DFT results

PBE+D3(BJ) predicts that a (110)-oriented slab of InAs (indium monoarsenide) (thickness of about 9 Å, with substitution of the outermost As by N) has an electron affinity of 4.62 eV.

r2SCAN+rVV10 predicts that a 2D sheet of PtHf4S8Se2 has an electron affinity of 4.99 eV.

MS2 gives a 2D sheet of MoWS2Se2 (space group #6) (number of layers: 2) (remark: doubtful) an electron affinity of 3.63 eV.

HSE06@PBE gives a (001)-oriented KSbSe2 surface (space group #13) (18.8 Å thick) an electron affinity of 3.62 eV.